r2SCAN+rVV10 run on layered hexagonal AlN alloyed with B and Lu (8.33% and 8.33% of the cation sublattice, respectively), flat layers imposed, stress-free, one quasi-random Al40B4Lu4N48 cell (remark: not checked against measurements) finished: lattice constant a = 3.289 Å, lattice constant c = 4.276 Å
r2SCAN+rVV10//rev-vdW-DF2 run on reaction Ta(N(CH3)2)2(NH3)* → Ta(N(CH3)2)2(NH2)* + H* on N-terminated ε-TaN(10-11) (remark: the same calculation in rev-vdW-DF2 missed its lab check) finished: activation barrier from the adsorbed reactant = 0.66 eV
r2SCAN run on non-crystalline InGaZnO₄, O atom (neighbours In at 2.02 Å (which has 4 O), In at 2.10 Å (6 O), In at 2.24 Å (4 O); 3.09 Å from the defect) at an O vacancy holding one H (charge 0; as H on metal; the missing O was bonded to 1 In, 1 Ga and 1 Zn; nearest metals Ga at 1.6 Å, In at 1.8 Å, Ga at 2.6 Å, Ga at 3.5 Å and Ga at 3.6 Å) (remark: a learned potential made the glass; the structure isn't a minimum in HSE06; this form is never the stable one in HSE06) finished: net s spin on the atom (in its PAW sphere) = 0.007 electrons, net p spin on the atom (in its PAW sphere) = 0.056 electrons
r2SCAN run on a-InZnO (In:Zn = 1:1), Zn atom (bonded to 4 O; 3.97 Å from the defect) at an O vacancy (charge +2; the missing O was bonded to 4 In; nearest metals In at 2.1 Å, In at 2.3 Å, In at 2.3 Å, In at 2.6 Å and Zn at 3.0 Å) (remark: not checked against measurements; a learned potential made the glass; without the cell's charged background, about 0.2 eV higher per unit of positive charge; with the core hole its sign may differ) finished: initial-state Zn 1s binding-energy shift (relative to its element's mean in the defect-free film) = -0.29 eV, initial-state Zn 1s binding-energy shift (relative to the same atom without the defect) = -0.26 eV
rev-vdW-DF2 run on cyclic fragment cyclo[CH(CH₂CH₃)CH₂CH₂CH₂CH₂] on the Si-terminated IrSi(011) slab (cell axes b < a < c) finished: longest C-C bond length within the adsorbate = 1.55 Å
HSE06 run on ordered Hf₀.₅Zr₀.₅O₂ in Pc, monoclinic, point defect Fe(Hf), polar orthorhombic phase, Hf and Zr in alternate (001) planes, charge 0, spin 3, about C1 symmetry, nucleus: Zr with 7 O at 2.02 to 2.29 Å, 3.69 Å from the atom with the most spin (remark: not checked against measurements; a lower, rearranged state exists) finished: quadrupole coupling eQVzz/h of ⁹¹Zr = 21.9 MHz, field-gradient asymmetry η = 0.84
ωB97M-V/C-PCM//B3LYP-D4 run on aqueous reaction Ga(OH)₂(H₂O)-OSi(OH)₃ + F⁻ (Ga–O cleavage, Ga silicate cluster model), 3 further explicit waters, etchant at 1 mol/L, a path on which the metal first binds the new group (remark: this method missed its lab check; the metal has fewer neighbors than in many solids, so may react far more easily than its film; the metal may hold too few waters; ωB97M-V's barriers on metals are below measured ones; forms with a further bridge, which can be much lower, were left out) finished: Gibbs energy barrier at 25 °C (largest rise from the reactants or any minimum reached first) = 53.6 kJ/mol, log10 of the Eyring rate per bond in s⁻¹ (25 °C, 1 mol/L of etchant) = 3.4
r2SCAN-D4//ωB97X-D3(BJ) run on the gas-phase dissociative ionization e⁻ + MoCl5(NCO) → MoCl4(NCO) + Cl⁺ + 2 e⁻ (remark: not checked against measurements) finished: thermochemical threshold energy at 0 K = 14.83 eV